Computed values

At the WC level, the Ni2AuCu(110) surface (space group P4mm) (3.8 Å film) (remark: doubtful: it includes the strain energy of another functional's geometry) shows a surface energy of 2.18 J/m².
At the DFT (r2SCAN) level, the (100) surface of V2Pd3 (space group Cmcm) (13.5 Å film) (remark: doubtful: the cells may be in different spin or electronic states, so their differences needn't come from the stated change) shows a surface energy of 1.33 J/m².
At the PET-MAD-S 1.6 (machine-learned potential) level, the KLi2F3(100) surface (space group I4/mmm) (7.5 Å film) shows a surface energy of 0.53 J/m².
According to HISS+SOC, the BaHfAs2(11-20) surface (space group R-3m) (4.0 Å film) (remark: doubtful: it includes the strain energy of another functional's geometry) has a surface energy of 0.57 J/m².
According to MACE-MPA-0 (machine-learned potential), the TaRhP(010) surface (space group Pnma) (3.7 Å film) has a surface energy of 1.89 J/m².
According to HISS, the BaAg2SiSe2Te2(110) surface (space group Fmm2) (14.5 Å film) (remark: doubtful: it includes the strain energy of another functional's geometry) has a surface energy of 0.22 J/m².
According to DFT-PBEsol, the Ti2Nb2C3N(11-20) surface (space group R-3m) (4.6 Å film) has a surface energy of 3.53 J/m².
At the DFT (r2SCAN) level, the NaCd4As3(11-20) surface (space group R-3m) (8.9 Å film) shows a surface energy of 0.52 J/m².
According to DFT-PBEsol, the (110) surface of AgCu9 (space group Pmmm) (4.2 Å film) has a surface energy of 1.52 J/m².
At the r²SCAN+SOC level, the ScPdGa(11-20) surface (space group P-6m2) (10.9 Å film) (remark: doubtful: it includes the strain energy of another functional's geometry) shows a surface energy of 1.65 J/m².
At the DFT-PBEsol level, the VO2(100) surface (space group I4/m) (15.0 Å film) shows a surface energy of 0.53 J/m².
At the DFT-PBEsol level, the YPd2ZnGa2(10-10) surface (space group P-3m1) (11.0 Å film) shows a surface energy of 1.66 J/m².
According to DFT-PBEsol, the AgGaSTe(010) surface (space group Cc) (4.2 Å film) has a surface energy of 0.28 J/m².
At the DFT-PBEsol level, the Pt5Zn4Ga(110) surface (space group P4/mmm) (8.0 Å film) shows a surface energy of 1.73 J/m².
At the DFT (LDA) level, the Bi3AsTe3(010) surface (space group P21/m) (10.8 Å film) (remark: doubtful: it includes the strain energy of another functional's geometry) shows a surface energy of 0.45 J/m².
According to DFT-PBEsol, the (11-20) surface of Ir2RhCo3 (space group P3m1) (3.9 Å film) has a surface energy of 2.88 J/m².
At the hybrid DFT (HSE06) level, the Pd3ZnIn2(101) surface (space group P4/mmm) (9.0 Å film) (remark: doubtful: it includes the strain energy of another functional's geometry) shows a surface energy of 1.33 J/m².
At the vdW-DF2 level, the Zr4AsN2S(11-20) surface (space group P-6m2) (8.4 Å film) (remark: doubtful: it includes the strain energy of another functional's geometry) shows a surface energy of 1.42 J/m².
At the DFT-PBEsol level, the ZrSnTe4(110) surface (space group Imma) (11.2 Å film) shows a surface energy of 0.28 J/m².
At the r²SCAN+rVV10 level, the BaTiBi3(10-10) surface (space group P63/mmc) (19.5 Å film) shows a surface energy of 0.42 J/m².
According to r²SCAN+SOC, the (100) surface of InSnBi (space group I4mm) (5.4 Å film) (remark: doubtful: it includes the strain energy of another functional's geometry) has a surface energy of 0.25 J/m².
At the DFT (r2SCAN) level, the Cs2OsCl5Br(100) surface (space group I4mm) (10.9 Å film) (remark: doubtful: the reference from which the result counts may be unsound) shows a surface energy of 0.10 J/m².
At the DFT-PBEsol level, the BaCuSn2(001) surface (space group Cmcm) (9.2 Å film) shows a surface energy of 0.75 J/m².
According to hybrid DFT (HSE06), the Sc2Ti2Sn2N(001) surface (space group I4/mmm) (22.1 Å film) (remark: doubtful: it includes the strain energy of another functional's geometry) has a surface energy of 0.73 J/m².